Computed values

SrPdSi in P2$_1$3, palladium-site platinum (Pt$_{\mathrm{Pd}}$), site fraction 1/16 | HSE12s | density of states within about 0.4 eV of the Fermi level 0.241 states/eV per atom
TiNbPd$_{14}$ in Cmmm | DFT-HSE06 (remark: doubtful) | density of states within about 0.4 eV of the Fermi level 0.369 states/eV per atom
Pt$_2$Au$_{13}$ in P-1, neutral vacant platinum site (Va$_{\mathrm{Pt}}$), in the gold-rich limit, using a cell of 30 atoms | DFT-r2SCAN | defect formation energy 0.5 eV
GeSi$_2$ in Fmmm | DFT-r2SCAN | lattice constant a 3.893 Å | lattice constant b 9.467 Å | lattice constant c 28.81 Å
2H-tungsten telluride in P6$_3$/mmc, tungsten-site gold (Au$_{\mathrm{W}}$), site fraction 1/8 | mTASK (remark: doubtful: the moment doesn't fit the electron count, so bands are partly filled on this k-mesh) | net spin moment of the cell 0.772 μB | largest spin moment on one atom 0.887 μB
Y$_3$Cu$_4$Si$_2$Ge$_2$ in Cm | DFT-r2SCAN | mean distance from Si to its 3 nearest neighbours 2.468 Å | mean distance from Ge to its 3 nearest neighbours 2.502 Å
Ti$_3$WMo$_2$B$_4$ in Amm2, neutral hydrogen interstitial (H$_{\mathrm{i}}$), supercell size: 30 atoms | DFT-HSE06 | density of states within about 0.4 eV of the Fermi level 0.224 states/eV per atom
NiVO$_4$ in C2/c, (110) surface plane, d$_{slab}$ = 4.5 Å | DFT-r2SCAN | surface energy 0.4 J/m²
CeIrGe$_3$ in I4mm, germanium-site aluminum (Al$_{\mathrm{Ge}}$) (4-fold site), site fraction 1/15 | SevenNet-l3i5 (machine-learned potential) | substitution energy -0.5 eV
NbRu$_5$Al$_4$ in P4/mmm | SG4 (remark: doubtful: it includes the strain energy of another functional's geometry) | energy of formation -0.6 eV per atom
NbVRh$_2$In in I4mm | DFT-r2SCAN | calculated band gap 0.0 eV
Tl$_2$Cu$_2$SnSe$_4$ in Fmm2, neutral tin-on-selenium antisite defect (Sn$_{\mathrm{Se}}$) (site 1 of 2), supercell size: 36 atoms | DFT-HSE06 | calculated widest gap near the Fermi level 0.410 eV | calculated gap between filled and empty levels 0.058 eV